* Hf4TiAl3 in No. 69, +4.5% equibiaxial strain in (001): CHGNet 0.3.0 (machine-learned potential) energy relative to the unstrained cell 24.54 meV/atom, mean in-plane stress, positive in tension 4.524 GPa
* V5Pd in No. 123, +1.6% (001) biaxial strain, out-of-plane dimension fixed: MEAM (force field) energy relative to the unstrained cell 8.132 meV/atom, mean in-plane stress, positive in tension 5.556 GPa
* Ge4SeTe3 in Cm, -1.2% biaxial strain in the (001) plane: PET-OMAD-S (machine-learned potential) energy relative to the unstrained cell 1.325 meV/atom, mean in-plane stress, positive in tension -0.695 GPa
* L12 Fe3Pt, +1% (111) biaxial strain, out-of-plane dimension fixed: EAM (force field) energy relative to the unstrained cell 2.695 meV/atom, mean in-plane stress, positive in tension 3.529 GPa
* TaWMo4CuIr in Pmm2, +2% biaxial strain in the (010) plane: HISS energy relative to the unstrained cell 22.00 meV/atom, mean in-plane stress, positive in tension 11.20 GPa
* ZrTe in P-6m2, +1.2% uniaxial strain along [11-20]: PET-OMAD-S (machine-learned potential) energy relative to the unstrained cell 1.118 meV/atom, uniaxial stress, positive in tension 1.264 GPa
* Na3Sc3Ga2N6 in No. 174, -0.8% equibiaxial strain in (0001): SevenNet-l3i5 (machine-learned potential) energy relative to the unstrained cell 0.658 meV/atom, mean in-plane stress, positive in tension -0.978 GPa
* orthorhombic perovskite bismuth indate in No. 33, uniaxial strain ε = +1.6% along [010]: GGA-PBEsol energy relative to the unstrained cell 1.263 meV/atom, uniaxial stress, positive in tension 1.960 GPa
* ZrCu2Sn in No. 194, -3.6% equibiaxial strain in (0001): PET-OMat-S (machine-learned potential) energy relative to the unstrained cell 33.41 meV/atom, mean in-plane stress, positive in tension -8.694 GPa
* Li3SeH in No. 221, +1% (111) biaxial strain, out-of-plane dimension fixed: GGA-PBEsol energy relative to the unstrained cell 0.558 meV/atom, mean in-plane stress, positive in tension 1.073 GPa
* Cu2ZnGaTe4 in I-4, +1% uniaxial strain along [100]: SevenNet-l3i5 (machine-learned potential) energy relative to the unstrained cell 0.414 meV/atom, uniaxial stress, positive in tension 0.479 GPa
* CsCuAs in No. 12, -1.5% (100) biaxial strain, out-of-plane dimension fixed: HSE (remark: doubtful: the k-mesh, or the interpolation on it, may be too coarse) energy relative to the unstrained cell 3.395 meV/atom, mean in-plane stress, positive in tension -1.131 GPa
* Y2CuZn4Ga3 in P-4m2, -1% biaxial strain in the (100) plane: HSE energy relative to the unstrained cell 2.093 meV/atom, mean in-plane stress, positive in tension -1.827 GPa
* Pb3CdSSe3 in P4mm, -1% biaxial strain in the (001) plane: PET-OMat-S (machine-learned potential) energy relative to the unstrained cell 2.127 meV/atom, mean in-plane stress, positive in tension -1.246 GPa
* Ti4PtS10 in No. 12, +3% (001) biaxial strain, out-of-plane dimension fixed: rev-vdW-DF2 energy relative to the unstrained cell 14.75 meV/atom, mean in-plane stress, positive in tension 4.187 GPa
* Ba2WO5 in No. 62, applied [001]–[100] shear of +0.75%: PET-MAD-S 1.6+D3(BJ) (machine-learned potential) energy relative to the unstrained cell 0.135 meV/atom, shear stress 0.387 GPa
* CsLaSn2O6 in No. 123, -1.5% strain along the [001] axis, no transverse cell relaxation: SevenNet-0 (machine-learned potential) energy relative to the unstrained cell 2.629 meV/atom, uniaxial stress, positive in tension -4.009 GPa
* beta-cristobalite silica in No. 122, +2.4% equibiaxial strain in (100): GGA-PBEsol energy relative to the unstrained cell 4.446 meV/atom, mean in-plane stress, positive in tension 2.209 GPa
* geikielite (magnesium titanate) in No. 148, uniaxial strain ε = -3% along [0001]: r²SCAN energy relative to the unstrained cell 7.629 meV/atom, uniaxial stress, positive in tension -7.618 GPa
* ZrSiS in P4/nmm, -3% biaxial strain in the (110) plane: GGA-PBEsol energy relative to the unstrained cell 34.96 meV/atom, mean in-plane stress, positive in tension -11.99 GPa
* alpha-iron, uniaxial strain ε = -0.8% along [111]: PET-OMat-S (machine-learned potential) energy relative to the unstrained cell 0.546 meV/atom, uniaxial stress, positive in tension -1.959 GPa
* Pb3SnSeTe2S in No. 25, +1.6% equibiaxial strain in (001): r²SCAN energy relative to the unstrained cell 4.473 meV/atom, mean in-plane stress, positive in tension 1.395 GPa
* Hf2PdN in No. 63, uniaxial strain ε = +1% along [100]: MACE-MPA-0 (machine-learned potential) energy relative to the unstrained cell 0.999 meV/atom, uniaxial stress, positive in tension 2.142 GPa
* Pb4SnS3Se2 in No. 139, uniaxial strain ε = -1% along [110]: r²SCAN energy relative to the unstrained cell 1.229 meV/atom, uniaxial stress, positive in tension -1.405 GPa